Simulation summary

With r2SCAN, we obtain for ZrMo3B2C2 (Amm2) a formation energy of -0.49 eV per atom. With r2SCAN, we obtain for Gd7MnSc8O16 (#166) a formation energy of -2.96 eV per atom. Calculations on Ra2As2O7 (P-1) with r2SCAN yield a formation energy of -2.23 eV per atom. With r2SCAN, we obtain for Ti5Zn2Al (#139) a formation energy of -0.27 eV per atom.